Calculated properties

Crystal; Symmetry; System; Functional; Remark; Result; experiment
Zr(CO3)2; P42/nmc; -; r²SCAN+rVV10; -; "volumetric mass density 3.10 g/cm³; energy above the convex hull of competing phases 110 meV atom⁻¹; cohesive energy 6.36 eV/atom"; -
FeSi; Pm-3m; (110) surface, no spin; DFT (r2SCAN); -; surface energy σ 1.86 J m-2; -
Ti₂Si₅; Fddd, orthorhombic; -; DFT (r2SCAN); -; magnetization M 0.00 Bohr magnetons per atom; -
ScPt2Sn; Fm-3m; -; DFT (r2SCAN); -; calculated band-gap energy 0.00 eV; -
Co₂Ru₅; Cmc2₁, orthorhombic; -; DFT (r2SCAN); the magnetic order is undecided; "maximum on-site magnetic moment 2.06 Bohr magnetons; μ_0M_s 0.51 T; Fermi-level spin polarization magnitude 14 %; energy by which FM order is favored over the best competing order 0.0 meV per magnetic atom"; -
NaYV₂O₆; Pmc2₁, orthorhombic; double counting: following, bands: r2scan, kelvin: 600; r²SCAN+DMFT at 600 K; -; minimum of the magnetic-ion character at the VBM and at the CBM (DMFT, 0 if gapless or if the gap is set by a wide band) 0.00 %; -
GaTi₄SbO₁₂; Fdd2, orthorhombic; (010) slab; DFT (r2SCAN); -; surface energy σ 1.09 J m-2; -
Sc6Rh8Ir8Si7; Fm-3m; -; DFT (r2SCAN); -; magnetization M 0.00 Bohr magnetons per atom; -
Ga₇Al₄As₁₁; Imm2, orthorhombic; -; DFT (r2SCAN); -; heat of formation -0.51 eV/atom; -
MnCoGe₂; P6/mmm, hexagonal; -; DFT (r2SCAN); -; magnetization M 0.00 Bohr magnetons per atom; -
RbAgMoS₄; I4̄, tetragonal; (100) slab; r²SCAN+rVV10; -; surface energy σ 0.21 J m-2; -
AgGeF₃; P2₁/c, monoclinic; -; DFT (r2SCAN); -; average volume per atom 15.5 Å³ per atom; -
BaSbAs₂; C2/m, monoclinic; -; r²SCAN+rVV10; -; "energy above the convex hull of competing phases -15 meV atom⁻¹; N(EF) 0.05 per eV per atom"; -
VPd₅Te; P4/mmm, tetragonal; -; DFT (r2SCAN); -; "volumetric mass density 9.98 g/cm³; energy above the convex hull of competing phases 38 meV atom⁻¹; cohesive energy 4.19 eV/atom; N(EF) 0.50 per eV per atom"; -
YCuAlP; P4/nmm, tetragonal; -; r²SCAN+rVV10; -; average volume per atom 19.0 Å³ per atom; -
In₂TeSe₅; P1, triclinic; -; r²SCAN+rVV10; -; average volume per atom 29.8 Å³ per atom; -
Cs4WS5; P213; -; DFT (r2SCAN); -; average volume per atom 39.0 Å³ per atom; -
V₂Cr₃Si; P3̄m1, trigonal; -; DFT (r2SCAN); -; magnetization M 0.65 Bohr magnetons per atom; -
CuO; C2/c, monoclinic; -; r²SCAN+U+rVV10; -; volumetric mass density 6.77 g/cm³; CuO (tenorite, C2/c): density = 6.5 g/cm³ (mineral specific gravity)
FeGaB; Pnma; -; DFT (r2SCAN); -; calculated band-gap energy 0.00 eV; -
Bi₂Ni₂S₅; C2/m, monoclinic; -; r²SCAN+rVV10; -; heat of formation -0.38 eV/atom; -
ScAgSn; F-43m; no spin; DFT (r2SCAN); -; heat of formation -0.48 eV/atom; -
Ti₂NbV; Imm2, orthorhombic; (010) slab; DFT (r2SCAN); -; surface energy σ 2.04 J m-2; -
TaMoO₅; C2/c, monoclinic; -; spin-polarised G₀W₀@HSE06; -; separation between the conduction band edge and the lowest unoccupied d level in G₀W₀ starting from HSE06 0.00 eV; -
Cr₂Mn₃H₅; P3̄m1, trigonal; (011̄2) slab; DFT (r2SCAN); -; surface energy σ 1.21 J m-2; -
Ru₃P₄; C2/m, monoclinic; -; r²SCAN+rVV10; -; heat of formation -0.62 eV/atom; -
GaMo3N5; Cm; -; r²SCAN+rVV10; -; average volume per atom 10.3 Å³ per atom; -
Sc₆CoSb₂; P6̄2m, hexagonal; -; DFT (PBEsol); -; bulk modulus B 83 GPa; -
Nb₃N; Cmcm, orthorhombic; -; DFT (r2SCAN); -; heat of formation -0.57 eV/atom; -
In₂NbO₅; Pbcn, orthorhombic; -; DFT (r2SCAN); -; calculated smallest valence-to-conduction band separation at the same k-point 2.63 eV; -
La₃Co₄Ge₄; I4/mmm, tetragonal; -; DFT (r2SCAN); -; average volume per atom 19.3 Å³ per atom; -
La₅RuSn₃; P6₃/mcm, hexagonal; -; DFT (r2SCAN); -; average volume per atom 31.7 Å³ per atom; -